Calculated properties

2H-WS2 in P63/mmc, Ca on W's site
functional: r²SCAN+rVV10 with HSE06 band edges
remark: such peaks were too low in GaN
emission peak if radiative (hole capture at charge -2): 0.78 eV

InGaZnO4 in P2/m, Sn on Ga's site next to interstitial F, Ga and Zn ordered in rows, charge +1, spin 1/2, about Cs symmetry, nucleus: F with 2 Zn at 1.95 Å and 1 Sn at 2.07 Å, part of the defect, 2.29 Å from the atom with the most spin
functional: DD-PBE0 on HSE06 geometries
isotropic ¹⁹F hyperfine coupling a: 103 MHz
axial ¹⁹F hyperfine coupling b (A∥ = a + 2b): 44.0 MHz
net spin on the atom (in its Voronoi cell): 0.021 electrons

amorphous 10:1:1 indium-gallium-zinc oxide, In atom (bonded to 6 O; 2.79 Å from the defect) at an O vacancy holding two H (charge +2; as one H on metal and a hydroxyl; the missing O was bonded to 4 In; nearest metals In at 2.1 Å, In at 2.2 Å, In at 2.3 Å, In at 2.3 Å and In at 3.4 Å)
functional: r²SCAN
remark: not checked against measurements; a learned potential made the glass; without the cell's charged background, about 0.2 eV higher per unit of positive charge; with the core hole its sign may differ
initial-state In 1s binding-energy shift (relative to its element's mean in the defect-free film): 0.17 eV
initial-state In 1s binding-energy shift (relative to the same atom without the defect): 0.05 eV

gaseous MoOCl⁺, triplet, cation of: chlorooxomolybdenum
functional: ωB97X-D3(BJ)
zero-point energy: 0.112 eV

a-SiO<sub>2</sub> with OH coverage of 4.1 nm⁻², C atom (in C7H11HfN; bonded to H, 2 C and Hf; one of 5 alike) of the adsorbed product of the step O-H* + O-Hf(C5H5)(NMe2)2* → (O)2Hf(C5H5)(NMe2)* + HNMe2 (earlier: HfCp(NMe2)3 binds at O-H and loses NMe2 as HNMe2), coverage 0.69 per nm²
functional: r²SCAN on r²SCAN+rVV10 geometries
remark: one small patch, and a learned potential made the glass; the surface is metastable, as it has a lower form; the product may have lower forms
Bader charge of C (ground state): -0.25 e
Bader charge of C (with the core hole, counting its charge): -1.28 e
adsorbate's gain of Bader electrons with the core hole (which overstates the charge transfer): 0.16
range of the initial-state C 1s shifts over the like atoms (highest less lowest): 0.16 eV

Si<sub>28</sub>B<sub>6</sub>P<sub>4</sub>O<sub>75</sub> model of BPSG with three B and two P for every 14 Si, one CO2 molecule, at one cell's bottleneck, in a ring of 8 Si, 1 B, 2 P and 11 O atoms, centred 1.85 Å from the nearest atom of the undisturbed glass, closest contact C to O 2.52 Å
functional: PBE0-D3(BJ) on r²SCAN+rVV10 geometries
remark: not checked against measurements; the glass is a bond-switching model
barrier to permeation (highest point of the easiest path through the glass, relative to the free gas): 0.49 eV
barrier to diffusion (highest point of the easiest path through the glass, relative to the lowest site): 0.76 eV

SiH<sub>3</sub>CH<sub>2</sub>CHCH<sub>2</sub>* → CH<sub>2</sub>CHCH<sub>2</sub>* + SiH<sub>3</sub>* on Ni-terminated δ-Ni<sub>2</sub>Si(100) (b < a < c)
functional: harmonic transition-state theory on RPBE//rev-vdW-DF2
remark: the barrier may be too low, as DFT didn't follow the whole path; it probably has a faster way to split
log10 of the forward rate constant in s⁻¹ (200 °C): -0.7
log10 of the forward rate constant in s⁻¹ (300 °C): 1.7
log10 of the forward rate constant in s⁻¹ (400 °C): 3.5
log10 of the backward rate constant in s⁻¹ (300 °C, per site at unit coverages): 0.2
log10 of the reaction probability per collision from the gas (300 °C): -3.4

beryllium- and zirconium-codoped wurtzite AlN, with 4.17% and 4.17% of cation sites occupied, respectively, stress-free, one quasi-random Al44Be2Zr2N48 cell
functional: HSE
remark: not checked against measurements
lattice constant a: 3.119 Å
lattice constant c: 4.963 Å

H on O's site in a stack of monoclinic HfO2(010) between W(110) electrodes, 1.5 Å from the electrode's outer plane at interface 1, at a site bonded to 1 Hf + 2 W, 9.4×10¹³ per cm²
functional: r²SCAN
remark: one site in one model; includes another atom's leaving its site; only its sign was checked against measurements
shift of the electron barrier (positive if the effective work function rises): -0.02 eV

gaseous Ti(O)H, name: hydridooxotitanium
functional: ωB97X-D3(BJ)
Ti-O distance: 1.607 Å
Ti-H distance: 1.805 Å
H-Ti-O angle: 124 degrees

two-atom system of uncharged Cu and Ba in free space, lowest electronic state found, head-on collision, by centre-of-mass energy
functional: scalar-relativistic CCSD(T)
remark: not checked against measurements
distance of closest approach (at 1 eV): 2.058 Å
distance of closest approach (at 300 eV): 0.876 Å
distance of closest approach (at 1000 eV): 0.644 Å
distance of closest approach (at 3000 eV): 0.4594 Å

amorphous oxide of In and Ga in the atomic ratio 1:1, In atom (bonded to 6 O; 3.69 Å from the defect) at interstitial H (charge +1; as a hydroxyl; nearest metals In at 2.6 Å, Ga at 2.8 Å, In at 2.8 Å, Ga at 3.0 Å and Ga at 3.0 Å)
functional: HSE06 on r²SCAN geometries
remark: such values missed their lab check, which had only other elements; a learned potential made the glass
quadrupole coupling C_Q of ¹¹⁵In: -230 MHz